DFT results

At the LDA level, SiGe$_{3}$C$_{4}$ (P$\bar{4}$3m) shows an energy of mixing from SiC and GeC in the F-43m structure of 4.929 meV/atom.

At the GFN1-xTB (tight binding) level, SiGeC$_{2}$ (P$\bar{4}$m2) shows an energy of mixing from SiC and GeC in the F-43m structure of -76.60 meV/atom.